Relaxed structures from a DFT study of Ge on Si's site near the interface of SiO2 on the polar faces of 4H-SiC

They can include metastable forms and reference structures, such as a clean host or a free molecule. Learned potentials proposed many of the starting structures, and made any amorphous part.

A periodic cell (C182GeH16O126Si239), relaxed in HSE06:
564
Lattice="10.6704 11.089 0 -11.524 11.089 0 -0.8096 0.6209 25.9901" pbc="T T T"
C 4.051 4.625 0.509
C 3.637 15.721 0.514
C 3.157 7.626 0.633
C 2.741 18.713 0.638
C 0.967 5.3 0.734
C 6.092 6.846 0.69
C -4.943 6.863 0.715
C -2.826 9.031 0.714
C 8.287 9.09 0.689
C -3.56 12.134 0.743
C 7.535 12.145 0.747
C -6.589 12.721 0.659
C 4.51 12.722 0.659
C 0.56 16.382 0.732
C 1.886 2.381 0.774
C -1.083 3.054 0.804
C -1.914 6.069 0.818
C 0.178 8.288 0.818
C -5.792 9.817 0.793
C 5.306 9.817 0.793
C -8.779 10.561 0.772
C 2.318 10.56 0.773
C -0.671 11.196 0.78
C 10.43 11.211 0.776
C 1.463 13.466 0.774
C -1.503 14.127 0.801
C -4.493 14.979 0.787
C 6.606 14.982 0.792
C -2.289 17.108 0.789
C -0.245 19.378 0.814
Si 2.748 5.85 1.178
Si -7.899 13.983 1.243
Si 3.203 13.985 1.244
Si 2.333 16.938 1.181
Si -6.222 8.087 1.342
Si 4.86 8.088 1.341
Si -4.064 10.326 1.283
Si 7.032 10.341 1.284
Si -5.803 16.209 1.3
Si 5.31 16.219 1.304
Si 0.607 3.58 1.398
Si -2.36 4.321 1.403
Si -0.228 6.584 1.448
Si -3.245 7.322 1.36
Si 1.889 8.818 1.354
Si -1.118 9.497 1.39
Si -7.063 11.043 1.372
Si 4.035 11.043 1.373
Si 1.033 11.748 1.394
Si -10.063 11.753 1.393
Si -4.927 13.264 1.362
Si 6.169 13.27 1.364
Si 0.184 14.664 1.397
Si -2.781 15.391 1.395
Si -0.634 17.666 1.442
Ge -3.665 18.4 1.352
Si 1.468 19.908 1.354
Si -1.536 20.601 1.384
Si -1.889 12.446 1.51
Si 9.207 12.457 1.51
C 2.75 5.842 3.13
C 2.325 16.931 3.132
C -3.223 7.319 3.241
C -6.221 8.072 3.224
C 4.876 8.072 3.224
C 1.904 8.805 3.24
C -4.064 10.312 3.2
C 7.033 10.313 3.202
C -7.063 11.036 3.25
C -4.93 13.24 3.245
C 6.167 13.241 3.247
C -7.904 13.986 3.169
C 3.194 13.987 3.17
C -5.797 16.2 3.201
C 5.3 16.201 3.203
C 1.478 19.894 3.24
C 0.619 3.609 3.273
C -2.362 4.357 3.273
C -0.222 6.571 3.299
C -1.099 9.52 3.269
C 4.034 11.036 3.25
C -10.056 11.757 3.27
C 1.041 11.756 3.271
C -1.922 12.475 3.343
C 9.175 12.477 3.343
C 0.193 14.697 3.273
C -2.789 15.446 3.268
C -0.649 17.66 3.295
C -3.651 18.41 3.305
C -1.526 20.61 3.266
Si 2.341 4.125 3.827
Si 4.447 6.341 3.829
Si -4.507 8.572 3.841
Si -6.216 14.476 3.849
Si 1.915 15.214 3.828
Si 4.021 17.43 3.829
Si 0.21 1.895 3.929
Si -0.653 4.843 3.899
Si -3.661 5.595 3.86
Si 1.497 7.071 3.857
Si -1.517 7.803 3.895
Si 6.586 8.576 3.855
Si -7.491 9.307 3.871
Si 3.605 9.307 3.872
Si 0.617 10.025 3.887
Si -2.373 10.749 3.907
Si 8.724 10.75 3.907
Si -5.354 11.518 3.868
Si 5.743 11.518 3.869
Si -8.339 12.268 3.863
Si 2.758 12.268 3.863
Si -0.217 12.983 3.929
Si -3.226 13.722 3.896
Si 7.871 13.722 3.897
Si 4.882 14.477 3.85
Si -1.08 15.932 3.897
Si -4.089 16.679 3.872
Si 1.07 18.16 3.856
Si -1.939 18.895 3.906
Si 0.191 21.115 3.886
C 2.343 4.125 5.737
C -3.657 5.596 5.75
C 4.453 6.344 5.732
C -4.509 8.566 5.738
C 6.585 8.569 5.749
C -6.213 14.469 5.747
C 4.885 14.47 5.748
C 1.917 15.214 5.737
C 4.026 17.433 5.731
C 0.2 1.897 5.8
C -0.655 4.849 5.775
C 1.494 7.073 5.75
C -1.514 7.807 5.775
C -7.491 9.304 5.763
C 3.606 9.304 5.764
C 0.62 10.029 5.779
C -2.375 10.754 5.784
C 8.723 10.754 5.785
C -5.355 11.506 5.758
C 5.742 11.507 5.759
C -8.341 12.262 5.763
C 2.757 12.262 5.764
C -0.227 12.986 5.8
C -3.228 13.72 5.774
C 7.869 13.721 5.776
C -1.082 15.938 5.775
C -4.084 16.68 5.758
C 1.067 18.162 5.75
C -1.936 18.897 5.783
C 0.194 21.119 5.779
Si 0.64 3.628 6.383
Si -2.37 4.361 6.375
Si 2.763 5.844 6.385
Si -0.216 6.578 6.373
Si -3.234 7.328 6.364
Si -6.213 8.067 6.372
Si 4.882 8.067 6.377
Si 1.907 8.797 6.392
Si -1.088 9.531 6.402
Si -4.083 10.277 6.399
Si 7.013 10.279 6.403
Si -7.061 11.026 6.393
Si 4.036 11.026 6.393
Si -10.042 11.757 6.406
Si 1.055 11.757 6.406
Si -1.946 12.483 6.388
Si 9.151 12.484 6.389
Si -4.939 13.226 6.38
Si 6.158 13.227 6.381
Si -7.912 13.981 6.389
Si 3.186 13.981 6.389
Si 0.213 14.718 6.383
Si -2.797 15.448 6.379
Si -5.797 16.199 6.366
Si 5.302 16.2 6.362
Si 2.336 16.932 6.385
Si -0.641 17.667 6.376
Si -3.661 18.417 6.366
Si 1.48 19.887 6.391
Si -1.513 20.621 6.405
C -0.212 6.583 8.247
C -3.236 7.334 8.238
C -5.799 16.201 8.246
C 5.299 16.202 8.244
C -0.637 17.671 8.249
C -3.662 18.423 8.24
C 0.645 3.629 8.259
C -2.366 4.358 8.251
C 2.759 5.842 8.281
C -6.211 8.065 8.266
C 4.885 8.065 8.269
C -9.19 8.798 8.28
C 1.907 8.797 8.281
C -1.086 9.536 8.284
C -4.084 10.281 8.288
C 7.014 10.282 8.291
C -7.063 11.022 8.287
C 4.035 11.022 8.288
C -10.044 11.76 8.294
C 1.053 11.76 8.294
C -1.947 12.48 8.258
C 9.15 12.481 8.259
C -4.943 13.216 8.26
C 6.154 13.216 8.261
C -7.91 13.975 8.286
C 3.187 13.975 8.286
C 0.219 14.718 8.259
C -2.792 15.446 8.254
C 2.333 16.931 8.281
C -1.512 20.626 8.287
Si -1.056 3.106 8.849
Si -1.934 6.116 8.824
Si -4.533 14.947 8.836
Si 6.565 14.948 8.835
Si -2.361 17.205 8.826
Si 1.053 5.347 8.911
Si -4.933 6.832 8.888
Si -7.908 7.566 8.916
Si 3.188 7.566 8.918
Si 0.198 8.301 8.902
Si -2.801 9.047 8.903
Si -5.789 9.785 8.922
Si 5.308 9.785 8.924
Si -8.765 10.523 8.916
Si 2.332 10.523 8.916
Si -11.761 11.268 8.91
Si -0.664 11.267 8.908
Si -3.65 12.008 8.916
Si 7.448 12.009 8.918
Si -6.641 12.741 8.94
Si 4.456 12.741 8.941
Si -9.613 13.491 8.925
Si 1.484 13.491 8.925
Si -1.483 14.194 8.85
Si -7.491 15.698 8.919
Si 3.607 15.698 8.918
Si 0.627 16.435 8.912
Si -5.36 17.921 8.89
Si -0.228 19.39 8.903
Si -3.227 20.136 8.905
C -1.044 3.093 10.708
C -1.935 6.121 10.67
C -1.47 14.182 10.708
C -4.541 14.937 10.684
C 6.556 14.937 10.684
C -2.361 17.21 10.672
C 1.052 5.342 10.818
C -4.932 6.831 10.783
C -7.904 7.568 10.82
C 3.193 7.567 10.821
C 0.194 8.295 10.789
C -2.802 9.045 10.795
C -5.788 9.784 10.824
C 5.309 9.784 10.825
C -8.769 10.524 10.803
C 2.328 10.524 10.803
C -11.765 11.275 10.799
C -0.668 11.274 10.797
C -3.646 12.012 10.824
C 7.452 12.013 10.825
C -9.616 13.499 10.829
C 1.482 13.499 10.828
C -7.486 15.698 10.823
C 3.612 15.698 10.822
C 0.626 16.431 10.819
C -5.358 17.919 10.784
C -0.232 19.384 10.79
C -3.229 20.134 10.797
C -6.644 12.739 10.867
C 4.453 12.739 10.867
Si -2.365 4.354 11.089
Si -2.791 15.443 11.089
Si -5.326 5.093 11.386
Si -0.258 6.561 11.395
Si -3.215 7.299 11.385
Si -9.2 8.799 11.417
Si 1.896 8.799 11.417
Si -1.084 9.543 11.393
Si -4.078 10.28 11.438
Si 7.02 10.28 11.438
Si -10.052 11.765 11.406
Si 1.045 11.765 11.406
Si -4.919 13.254 11.449
Si 6.178 13.254 11.45
Si -5.753 16.182 11.387
Si -0.684 17.65 11.395
Si -3.642 18.388 11.386
Si -1.51 20.632 11.394
Si -1.51 1.426 11.453
Si 0.603 3.622 11.455
Si 2.764 5.843 11.452
Si -6.196 8.061 11.462
Si 4.901 8.06 11.463
Si -7.075 10.998 11.479
Si 4.021 10.998 11.479
Si -1.937 12.515 11.452
Si -7.923 13.991 11.499
Si 3.174 13.991 11.499
Si 0.177 14.71 11.456
Si 2.338 16.932 11.452
C -2.358 4.337 12.811
C -2.785 15.426 12.812
C -5.28 5.081 13.264
C -0.286 6.531 13.294
C -3.197 7.268 13.278
C -9.22 8.796 13.29
C 1.877 8.795 13.29
C -1.082 9.557 13.26
C -4.078 10.28 13.325
C 7.019 10.28 13.325
C -10.048 11.766 13.262
C 1.048 11.767 13.261
C -5.707 16.17 13.265
C -0.713 17.62 13.294
C -3.623 18.357 13.28
C -1.508 20.646 13.261
C -1.515 1.452 13.427
C 0.563 3.626 13.406
C 2.784 5.858 13.355
C -6.179 8.055 13.402
C 4.918 8.055 13.403
C -7.078 10.98 13.401
C 4.018 10.98 13.401
C -1.942 12.541 13.426
C -4.904 13.267 13.379
C 6.193 13.267 13.38
C 0.136 14.714 13.406
C 2.357 16.947 13.354
C -7.942 14.011 13.46
C 3.155 14.011 13.459
Si -0.905 4.792 13.84
Si -3.46 5.436 13.786
Si -1.502 7.813 13.841
Si -1.331 15.881 13.84
Si -3.886 16.524 13.787
Si -1.929 18.902 13.842
Si -2.742 2.881 13.87
Si -6.543 6.298 13.916
Si 4.554 6.298 13.918
Si 1.42 7.071 13.89
Si -10.48 10.046 13.88
Si 0.616 10.045 13.879
Si -2.369 10.774 13.924
Si 8.728 10.774 13.925
Si -3.169 13.97 13.87
Si 0.994 18.16 13.89
Si 0.224 1.873 13.989
Si 2.245 4.197 14.038
Si -4.434 8.526 13.955
Si 6.663 8.526 13.956
Si -7.543 9.215 14.03
Si 3.554 9.215 14.03
Si -5.355 11.519 13.963
Si 5.742 11.518 13.962
Si -8.364 12.236 13.959
Si 2.733 12.236 13.958
Si -0.204 12.962 13.988
Si -6.176 14.504 13.957
Si 4.921 14.504 13.957
Si 1.818 15.286 14.038
C -2.378 4.407 15.127
C -2.805 15.495 15.128
H 1.26 7.142 15.338
H 0.834 18.231 15.338
O -6.305 6.162 15.544
O 4.791 6.161 15.546
O -1.559 7.943 15.47
O -10.429 10.214 15.524
O 0.667 10.213 15.522
O -1.985 19.032 15.471
O 0.427 1.657 15.648
O -4.106 8.561 15.585
O 6.992 8.561 15.586
O -7.774 8.939 15.647
O 3.322 8.938 15.647
O -2.363 10.511 15.554
O 8.735 10.511 15.555
O -5.462 11.535 15.579
O 5.635 11.531 15.578
O -8.573 12.116 15.588
O 2.521 12.116 15.587
O -0.004 12.745 15.648
O -6.013 14.719 15.587
O 5.083 14.72 15.586
O 1.988 4.486 15.653
O 1.561 15.576 15.653
Si -2.611 9.001 16.119
Si -3.037 20.091 16.12
H -2.396 4.448 16.212
Si -9.997 11.631 16.214
Si 1.097 11.632 16.212
H -2.822 15.535 16.213
Si -6.344 16.003 16.514
Si 4.754 16.004 16.512
H -0.701 1.77 17.075
Si 2.395 5.136 17.089
O 2.438 6.75 17.084
Si -8.028 8.248 17.107
Si 3.07 8.246 17.107
Si -5.311 11.841 17.143
Si 5.787 11.842 17.14
H -1.133 12.855 17.084
Si 1.968 16.227 17.088
O 2.011 17.841 17.082
O -4.08 12.865 17.325
O 7.019 12.865 17.319
O -7.65 15.66 17.397
O 3.447 15.662 17.396
O -4.834 5.279 17.648
O -5.261 16.366 17.649
O -2.35 8.945 17.686
O -6.643 12.555 17.74
O 4.455 12.56 17.731
O -2.777 20.035 17.687
O -6.573 8.191 17.793
O 4.525 8.191 17.792
O -9.877 11.492 17.814
O 1.215 11.492 17.812
O -1.082 1.556 17.935
O -5.04 10.409 17.861
O 6.055 10.411 17.862
O -1.512 12.639 17.945
O -9.025 9.097 18.058
O 2.071 9.096 18.055
O 1.502 4.591 18.322
O 1.076 15.684 18.322
Si -2.922 13.249 18.383
Si 8.177 13.249 18.376
O -2.392 3.782 18.504
O -2.816 14.87 18.506
Si -5.529 9.073 18.636
Si 5.567 9.073 18.637
O -2.157 6.482 18.707
O -2.586 17.57 18.705
Si -2.716 7.988 18.93
Si -9.624 10.32 18.933
Si 1.468 10.319 18.928
Si -3.142 19.078 18.93
O -4.326 8.073 19.035
O -4.752 19.167 19.039
Si -6.98 13.309 19.137
Si 4.117 13.31 19.13
Si -5.23 5.04 19.242
Si -5.656 16.128 19.244
O -8.54 13.697 19.272
O 2.556 13.697 19.264
O -6.052 14.576 19.411
O 5.044 14.578 19.409
Si -2.412 5.074 19.48
Si -2.838 16.164 19.481
Si 1.878 3.713 19.645
O 0.061 10.017 19.65
Si 1.455 14.804 19.643
H -6.278 5.94 19.713
H -6.704 17.027 19.716
O -0.361 21.111 19.654
O 7.749 12.549 19.77
O -3.351 12.554 19.78
O -6.238 9.558 19.989
O 4.852 9.557 19.987
O -3.887 5.23 20.126
O 2.501 10.662 20.148
O -4.313 16.319 20.127
O 0.523 3.01 20.181
O -8.589 10.659 20.153
O 0.1 14.103 20.182
O -2.06 8.597 20.258
O -6.571 12.255 20.28
O 4.525 12.253 20.27
O -2.479 19.682 20.257
O -1.322 4.85 20.642
O -1.746 15.943 20.643
Si -7.042 10.768 20.667
Si 4.048 10.77 20.659
Si -1.013 9.689 20.81
Si -1.436 20.777 20.812
O 2.428 4.658 20.871
O 2.013 15.744 20.869
Si -0.52 3.597 21.285
O -1.852 10.979 21.308
O 9.242 10.974 21.306
Si -2.849 12.257 21.279
Si 8.244 12.252 21.271
Si -0.941 14.692 21.286
O -1.558 2.457 21.73
O -1.978 13.551 21.733
O 1.052 6.696 21.765
O 0.647 17.791 21.756
O -0.246 9.01 22.065
O -0.667 20.098 22.067
Si 1.649 5.243 22.173
O -6.577 10.686 22.217
O 4.505 10.693 22.211
O -4.172 12.03 22.206
O 6.915 12.031 22.191
Si 1.237 16.336 22.169
O 0.408 4.215 22.481
O -0.009 15.313 22.479
Si 0.19 7.634 22.762
Si -0.219 18.722 22.757
Si 5.616 11.538 23.05
Si -5.47 11.529 23.064
O -1.127 6.79 23.223
O -1.529 17.863 23.211
O 2.526 5.486 23.511
O 2.113 16.583 23.508
O -6.297 12.655 23.846
O 4.796 12.666 23.835
O 1.137 7.926 24.048
O 0.725 19.01 24.045
O -2.27 4.466 24.13
O -2.669 15.533 24.119
O -7.401 14.786 24.24
O 3.693 14.79 24.244
O -1.338 2.042 24.338
O -6.022 5.996 24.327
O -7.162 8.187 24.288
O -4.422 8.246 24.305
O 3.919 8.185 24.262
O -4.926 10.651 24.294
O 6.157 10.655 24.275
O -1.765 13.107 24.335
O -6.458 17.084 24.308
O -4.854 19.342 24.325
O -2.815 21.484 24.337
O -8.717 10.118 24.353
O 2.381 10.121 24.352
O -2.382 10.368 24.36
O 0.002 11.243 24.355
O -11.096 11.256 24.351
O -8.894 12.672 24.384
O 2.201 12.674 24.387
Si -1.508 5.88 24.494
Si -1.906 16.947 24.478
Si -7.849 16.259 24.611
Si 3.254 16.264 24.617
Si -5.781 7.516 24.839
Si 5.297 7.517 24.822
Si -8.657 8.565 24.779
Si 2.431 8.566 24.773
Si -3.783 9.673 24.85
Si 7.312 9.696 24.835
Si -7.44 13.291 24.764
Si 3.655 13.294 24.763
Si -9.597 11.325 24.921
Si 1.5 11.325 24.923
Si -1.463 11.619 24.909
Si 9.633 11.638 24.902
Si -2.3 3.127 25.071
Si -2.718 14.2 25.068
O -0.101 5.668 25.313
O -0.505 16.746 25.31
O -2.541 6.768 25.377
O -4.073 13.229 25.359
O 7.022 13.236 25.36
O -2.949 17.829 25.355
H 0.994 3.01 25.67
H -0.651 8.863 25.714
H -6.631 10.449 25.69
H 4.467 10.451 25.69
H 0.57 14.096 25.671
H -5.275 15.584 25.683
H 5.826 15.589 25.688
H -1.071 19.956 25.71
